r2SCAN predicts that Fe3Ir2PdNi6 (Pmm2) (-2.4% biaxial strain in the (001) plane) has a N(E) within ~0.4 eV of E_F of 0.695 states/eV per atom, a spin polarisation in the vicinity of the Fermi level of -28.37 % and a largest atomic spin magnetic moment of 3.189 μB.
LDA predicts that TiNbO₄ (C2/m, monoclinic) (remark: doubtful: the average over energy may be far from the value at the Fermi level itself, and can even change the other way) has a N(E) within ~0.4 eV of E_F of 0.520 states/eV per atom.